* MgCd3Sn2O8 (space group Pm): r2SCAN Cd2SnO4–Mg2SnO4 mixing energy (Pbam endmembers as reference) 18.41 meV atom⁻¹